Within HSE06, a (001)-oriented In6Ti5Hf surface (Immm) (film 12.6 angstroms in thickness) (remark: doubtful: it includes the strain energy of another functional's geometry) is found to have a surface energy of 1.47 J/m².
Within HSE06, a (010)-oriented GaCuAu4 surface (Cmmm) (film 10.9 angstroms in thickness) (remark: doubtful: it includes the strain energy of another functional's geometry) is found to have a surface energy of 0.83 J/m².
a (100)-oriented TaNa2CsS4 surface (I-42m) (film 10.8 angstroms in thickness) was studied in r2SCAN, where its surface energy equals 0.27 J/m².
Within HISS, a (010)-oriented Zn6Cu5Pd surface (Cmmm) (film 5.7 angstroms in thickness) (remark: doubtful: it includes the strain energy of another functional's geometry) is found to have a surface energy of 1.34 J/m².